PBEsol predicts that LaHfNbO6 (P312) has an elastic stiffness coefficient c$_{33}$ of 148.5 GPa, an elastic stiffness coefficient c$_{44}$ of 54.85 GPa, a Poisson's ratio from the Hill-averaged bulk and shear moduli of 0.327, a polycrystalline longitudinal sound velocity of 5.693 km/s, a polycrystalline shear wave velocity of 2.888 km/s and a θ$_D$ from elastic constants of 399.6 K.
PBEsol gives Mg$_4$SSe$_2$Te (C2, No. 5) a formation energy per atom of -1.1 eV atom⁻¹.
PBEsol predicts that Ge$_2$S$_3$Te (C2, No. 5) (+1% uniaxial deformation along [010]) has a volume of 26 Å³/atom.
GAM predicts that Ag$_2$F$_6$U (P$\bar{6}$2m, No. 189) has a θ$_D$ from elastic constants of 184.1 K.
PBEsol predicts that CaCrRh$_2$ (P4/mmm, No. 123) (12 GPa) has a volume of 15 Å³/atom.
PET-OMAD-S (machine-learned potential) gives HfTaWN3 (P3m1) an elastic stiffness coefficient c$_{44}$ of 187.3 GPa, a Poisson's ratio from the Hill-averaged bulk and shear moduli of 0.356, a polycrystalline longitudinal sound velocity of 5.566 km/s, a polycrystalline shear wave velocity of 2.631 km/s and a θ$_D$ from elastic constants of 401.9 K.
PBEsol gives As$_3$In$_7$N$_3$Sb (Imm2, No. 44) an electronic density of states near the Fermi level (within about 0.4 eV) of 0.168 states/eV per atom.
HSE06 predicts that Nb$_2$S$_6$Sr (P$\bar{3}$1m, No. 162) has a strong optical absorption onset E$_{onset}$ at 10 μm⁻¹ of 1.954 eV, a R(589 nm) of 37.27 %, a RI at 589 nm of 3.841, an imaginary part of the refractive index at 589 nm of 1.029, a RI at 193 nm of 1.604 and an imaginary part of the refractive index at 193 nm of 1.735.